Hf2TiO6 (P4_2/mnm) by r²SCANh -> electronic permittivity 4.81, lowest optical vibration at Γ 70 cm⁻¹, highest vibration at Γ, with the longitudinal shift 818 cm⁻¹
calcite LuBO3 by HSE06 -> electronic permittivity 3.10, lowest optical vibration at Γ 109 cm⁻¹, highest vibration at Γ, with the longitudinal shift 1399 cm⁻¹
Ho3O4I (Cmcm) by r2SCAN -> electronic permittivity 4.20, lowest optical vibration at Γ 53 cm⁻¹, highest vibration at Γ, with the longitudinal shift 594 cm⁻¹
Ag2MnGeSe4 (I-4) by PBEsol+U, on the structure from r²SCAN -> electronic permittivity 9.69